Cr3OsO6(OH)2 (space group C2/m) by r2SCAN meta-GGA => ΔHf -1.78 eV atom⁻¹
NaScTe2 (space group No. 164) by r2SCAN meta-GGA => volume 28.0 A^3/atom
TiFe6Ga6 (space group No. 12) by r2SCAN meta-GGA => mass per unit volume 7.49 g/cm3, formation energy ΔEcp relative to the most competing phases 21 meV per atom, E_coh 4.02 eV atom⁻¹, DOS(EF) 0.46 per eV per atom
ScPt2Si (space group No. 63) by the RPA on formation and cohesion (on PBEsol's orbitals) => RPA energy of formation ΔEf -1.16 eV atom⁻¹
Li3MnPS (space group No. 129) by HSE06 hybrid DFT => calculated band gap Eg 1.83 eV
NaRuCl6 (space group R-3m) by r2SCAN+rVV10 => ΔHf -1.01 eV atom⁻¹
TlSn2SbO8 (space group No. 71) by r2SCAN+rVV10 => volume 12.4 A^3/atom
Cr3O5 (space group No. 15) by r2SCAN+U => maximum on-site magnetic moment 2.24 μB, magnetisation μ0M 1.18 T, absolute spin polarisation at the Fermi level 100 %, energy gain of the FM state over the most stable alternative spin configuration 14.6 meV per magnetic atom